formula & system & method & remark & ¹⁷O quadrupole coupling C_Q (eQV_zz/h) [MHz] \\
\hline
amorphous InGaZnO4 with a low mass density of 5.53 g cm⁻³ & O atom (bonded to 1 In and 3 Zn; 2.94 Å from the defect) at an O vacancy holding two H (charge 0; as two H on metals; the missing O was bonded to 1 In, 1 Ga and 1 Zn; nearest metals Zn at 2.6 Å, In at 2.6 Å, Ga at 2.7 Å, Zn at 2.9 Å and Zn at 3.2 Å) & LAK on r2SCAN geometries & such values missed their lab check; a learned potential made the glass; the sign means little, as η is near 1 & 2.83 \\